compound	system	theory	remark	result
monolayer MoS2, with one top S in 16 missing	reaction TiCl4 → TiCl3* + Cl* (dissociative adsorption), lateral cell area of 1.40 nm²	r²SCAN+rVV10	its electronic state is in doubt	difference in zero-point energy between the product and the separated reactants (product minus reactants) 0.01 eV
Ge(111), with one H on each top Ge atom	etch step (*Ge)3GeH + F(g) → (*Ge)3Ge• + HF(g) (F• taking H), 1.25 nm² cell	r²SCAN+rVV10	-	ZPE correction to the reaction energy (separated reactants → separated products) 0.05 eV
Au(111) surface, no adsorbates or surface termination groups	reaction WF6 → WF5* + F* (dissociative adsorption), lateral cell area of 1.16 nm²	r²SCAN+rVV10	a structure isn't fully relaxed	difference in zero-point energy between the product and the separated reactants (product minus reactants) -0.04 eV
AlN(101̄0) facet whose top Al atoms each carry one NH₂ and whose top N atoms each carry one H	etch step *Al + *NH2 + HCl(g) → *Al-Cl + NH3(g) (HCl turning NH2 into NH3; once the site has reacted with 1 HCl), 0.93 nm² slab model	r²SCAN+rVV10	includes the relief of any strain from the step before	ZPE correction to the reaction energy (separated reactants → separated products) -0.01 eV
β-Si₃N₄(0001) with 6.0 × 10^14 cm⁻² NH₂ and 6.0 × 10^14 cm⁻² NH	etch step (*N)2(*NH)SiF + HF(g) + HF(g) → (*N)(*NH)SiF2 + *NH + HF(g) (HF breaking the Si-N back bond (to *N), with a second HF as the proton's relay), A = 1.50 nm² per surface cell	r²SCAN+rVV10	-	ZPE correction to the reaction energy (separated reactants → separated products) 0.12 eV
amorphous Si₂N₂O surface with 1.7 NH₂/nm², 3.4 OH/nm² and 3.4 NH/nm²	etch step (*N)(*O)2Si(NH2) + H2O(g) → (*O)2Si(NH2)(OH) + *NH (H2O breaking the Si-N back bond), Si site with initial bond lengths Si-O 1.63, 1.64 Å and Si-N 1.71, 1.72 Å, breaking the 1.72 Å bond, 1.18 nm² cell	r²SCAN+rVV10	its edge-sharing tetrahedra may be unusually reactive; one patch of a glass that a learned potential made; one site of one small amorphous model; the surface is metastable, as it has a lower form	ΔE_ZPE for forming the product from the separated reactants 0.14 eV
glassy InGaZnO₄	reaction In-O + HCl → In-Cl + H-O of one molecule with one In-O bond, one representative 2.09 Å In–O bond, attacked In bonded to 5 O, leaving O bonded to 1 Ga, 1 Zn and 1 In at 102° and 137° to the bond	r²SCAN+rVV10	a learned potential made the glass; other bonds change too; the molecule falls apart with no barrier; the attacked bond doesn't fully break	ZPE correction to ΔE_rxn (relative to the separated gas molecule and glass) 0.16 eV
hydroxylated monoclinic HfO₂(1̄11) surface with terminal and bridging OH densities of 2.3 and 2.3 nm⁻², respectively	reaction O-H* + CoCp2 → O-Co(C5H5)* + CpH (first ligand exchange), lateral cell area of 1.31 nm²	r²SCAN+rVV10	its electronic state is in doubt	ZPE correction to the reaction energy, separated reactants → separated products -0.03 eV
hydrogen-passivated Si₀.₅Ge₀.₅(100)-2×1 surface with a single H bonded to every dimer atom	etch step (*Ge)2(*SiH)Ge• + Cl2(g) → (*Ge)2(*SiH)GeCl + Cl(g) (the dangling bond taking Cl from Cl2), 1.22 nm² slab model	r²SCAN+rVV10	one random arrangement of the alloy; other bonds change too; without the halogen atom's spin-orbit coupling	ZPE correction to the reaction energy (separated reactants → separated products) 0.00 eV
2×1 dimer-reconstructed diamond(100) surface, one H per dimer atom	etch step (*C)2(*CH)CH + F(g) → (*C)2(*CH)C• + HF(g) (F• taking H), A = 1.01 nm² per surface cell	r²SCAN+rVV10	-	ZPE correction to the reaction energy (separated reactants → separated products) -0.09 eV
fluorinated bixbyite Y₂O₃(111), F areal density 3.1 × 10¹⁴ cm⁻²	ligand transfer F* + HCl → Cl* + HF, which hands Cl to a top Y atom (originally bonded to 3 O and 3 F), A = 1.94 nm² per surface cell	r²SCAN+rVV10	the ligand ends on another atom	ZPE correction to the reaction energy (separated reactants → separated products) 0.06 eV
mono-H-terminated Si(110), one H per top-layer Si	etch step (*Si)(*SiH)SiBr2 + Br(g) → (*SiH)SiBr3 + *Si• (Br• breaking the Si-Si back bond; once the site has reacted with 1 HBr), A = 1.25 nm² per surface cell	r²SCAN+rVV10	without the halogen atom's spin-orbit coupling	reaction ZPE change, ΔZPE_rxn (product minus separated reactants) 0.03 eV